At the r²SCAN level, an O atom (bonded to 4 Ga; to 3 Ga without the defect; 2.87 Å from the defect) at interstitial H (charge -1; as H on metal; nearest metals Ga at 1.5 Å, Zn at 1.7 Å, Ga at 2.9 Å, Ga at 3.3 Å and Ga at 3.4 Å) in amorphous In-Ga-Zn oxide (In:Ga:Zn = 1:4:1) (remark: not checked against measurements; a learned potential made the glass; usually not the lowest form at this charge; without the cell's charged background, about 0.2 eV higher per unit of positive charge; with the core hole its sign may differ) shows an initial-state O 1s binding-energy shift (relative to its element's mean in the defect-free film) of 0.28 eV and an initial-state O 1s binding-energy shift (relative to the same atom without the defect) of 0.06 eV.

At the PBEsol on rescaled r2SCAN geometries level, an interstitial Br atom in W (space group Im-3m, no. 229) (most stable site, Br next to 5 W, host W displaced off the lattice sites, Br taken from HBr with release of H2) (remark: not checked against measurements; the small cell strains the interstitial, raising its energy) shows a solution energy (without zero-point energy) of 11.19 eV and a solution energy (with zero-point energy from r2SCAN) of 11.22 eV.

At the DD-r2SCAN level, N on O's site next to a vacancy of In in InGaZnO4 (space group P2/m) (with its cations ordered, in its lowest form at each charge) (remark: its two charges lie on unlike sites or axes; not checked against measurements) shows a transition level above valence band (+1/0) of 2.79 eV, a pressure coefficient of the transition level's height above the valence band (+1/0) of 9 meV/GPa and a pressure coefficient of the transition level's depth below the conduction band (+1/0) of 14 meV/GPa.

At the LC-ωPBE-D3(BJ)/SMD//B3LYP-D4 level, the attack of aqueous F⁻ that breaks the Si–Si bond of the SiGe cluster model SiH(GeH3)(SiH3)-SiH3 (3 further explicit waters, etchant at 1 mol/L, an alternative to the lowest path found, associative path) (remark: this method missed its lab check) shows a Gibbs energy barrier at 25 °C (largest rise from the reactants or any minimum reached first) of 144.4 kJ/mol.

According to LC-ωPBE, a Ga dangling bond (backed by three N) near the interface of SiO2 on the polar faces of Al0.25Ga0.75N (0.6 Å into the Al0.25Ga0.75N from interface 1, the metal face, (0001), of Al0.25Ga0.75N against SiO2, total charge 0, reaction: Ga• + HF → Ga-F + H) (remark: one path at one site in one model; the released atom ends up bonded, not free; an end point may not be fully relaxed; the start is hardly a minimum; the path dips below its end; not checked against measurements) has a reaction energy (final less initial state) of -1.15 eV.

At the rev-vdW-DF2 level, the reaction Si2Cl6* → SiCl2SiCl3* + Cl* on Si-terminated hexagonal MoSi2(10-11) shows a Si-Cl distance in the transition state (breaking bond) of 2.32 Å, a magnitude of the transition state's imaginary frequency (rigid slab) of 67 cm-1, a net Bader charge on the adsorbate in the transition state of -0.42 e and a zero-point correction to the forward barrier of -0.03 eV.

At the transition-state theory on rev-vdW-DF2//r2SCAN+rVV10 level, B2H6 adsorbed on amorphous Si2N2O with 1.7 NH2, 3.4 OH and 3.4 NH per nm² (1.18 nm² cell, gas at 10 Pa) (remark: not checked against measurements; one patch of a glass that a learned potential made; the slab has a lower form) shows a log10 of the equilibrium fractional coverage by the intact molecule, ignoring reactions (250 °C) of -8.0.

According to HSE06 ΔSCF on r2SCAN geometries, the O atom (of those within 4 Å) whose 1s level changes most at an O vacancy holding one H (charge +1) in amorphous In-Ga-Zn oxide (In:Ga:Zn = 4:1:1) (remark: not checked against measurements; a learned potential made the glass; without the cell's charged background, about 0.2 eV higher per unit of positive charge; some sites include a lasting rearrangement of the glass) has a core-level O 1s binding-energy shift (relative to its element's mean in the defect-free film, mean over 12 sites) of 0.37 eV, a core-level O 1s binding-energy shift (relative to its element's mean in the defect-free film, lowest of 12 sites) of -0.09 eV and a core-level O 1s binding-energy shift (relative to its element's mean in the defect-free film, highest of 12 sites) of 0.90 eV.

At the r2SCAN+rVV10//rev-vdW-DF2 level, the reaction RuO(OH)* → RuO* + OH* on Ru/Si-terminated CsCl-type RuSi(110) (remark: this method puts whole depositions too far uphill) shows a reaction energy (each species adsorbed separately) of 0.51 eV.

According to PBE0-D3(BJ), the gas-phase reaction PtCl2(CO)2 → PtCl(CO)2 + Cl (remark: not checked against measurements) has a reaction enthalpy at 298 K of 323.1 kJ/mol and a reaction entropy at 298 K and 1 bar of 155 J/(mol K).

At the PBE0-D3(BJ)//ωB97X-D3(BJ) level, YO⁺ formation from gas-phase YOF (e⁻ + YOF → YO⁺ + F + 2e⁻) (remark: not checked against measurements) shows a thermochemical threshold energy at 0 K of 11.91 eV.

At the rev-vdW-DF2 level, Cl_Nb in NbSi2(10-12) (Si-terminated, site depth 3.3 Å) (Cl relaxes off the site) (remark: this method missed its lab check on pure metals; a host atom moved far off its site; metastable, as a structure with a displaced host atom lies lower) shows a substitution energy (Cl taken from gaseous HCl minus ½ H2, Nb returned to solid Nb) of 4.95 eV and a segregation energy (from the like site 4.1 Å deep, negative if this site is favored) of -0.42 eV.